First-principles data

the reaction CH3C(C)CHC(C)CH3* → CH3C(C)CH* + CH3CC* on Ru(0001) precovered with 3.9 N per nm² (1.02 nm² cell) was studied in harmonic transition-state theory on rev-vdW-DF2 (remark: this method missed its lab check on clean surfaces' barriers; the layer rearranges into a higher form than its reference, and a lower one may exist; the search may have missed a lower arrangement of the layer), where its log10 of the forward rate constant in s⁻¹ (200 °C) equals -1.6, its log10 of the forward rate constant in s⁻¹ (300 °C) equals 1.1, its log10 of the forward rate constant in s⁻¹ (400 °C) equals 3.0 and its log10 of the backward rate constant in s⁻¹ (300 °C, per site at unit coverages) equals 6.5.